DFT results

Task: estimate the r²SCAN result for a (105)-oriented beta-dimolybdenum nitride surface.
Answer: work function 3.83 eV
Experiment gives Mo2N (phase not stated) a work function of 5.33 eV.

Q: What does r²SCAN give for LiBa4Ge2ON5 (P-1)?
A: The shear modulus is 23 GPa and the Young's modulus is 62 GPa.

Q: What does G0W0@r2SCAN (with r2SCAN's spin-orbit coupling added) give for LiBSe₂ (I4̄2d, no. 122)?
A: The calculated least direct gap by G0W0 with spin-orbit coupling is 3.34 eV and the calculated excess of the least direct gap over the band gap by G0W0 with spin-orbit coupling is 0.00 eV.

Q: What does r²SCAN give for LaHTe (P6̄m2, no. 187)?
A: The volume is 23.1 Å³ per atom.

Q: What does r2SCAN+rVV10 give for the (11-20) surface of Li5Au5Sb (P3m1)?
A: The surface energy is 0.82 J/m².

Task: estimate the r2SCAN+rVV10 result for KNaSi₂O₅ (P2₁/c, no. 14).
Answer: density 2.76 g/cm³, energy above competing phases -10 meV/atom and cohesive energy 5.66 eV/atom

Task: estimate the r2SCAN with the gap of HSE06, with independent particles result for SnGe₂O₆ (P4₂/mnm, no. 136).
Answer: highest principal long-wave refractive index 1.98 and energy of the single oscillator that stands for its dispersion 11.1 eV

Q: What does r2SCAN+U, from the elastic constants give for CuBe₂CoO₄ (R3̄m, no. 166)?
A: The longitudinal sound speed of a polycrystal is 8.32 km/s, the shear sound speed of a polycrystal is 4.55 km/s and the Debye temperature from the elastic constants is 735 K.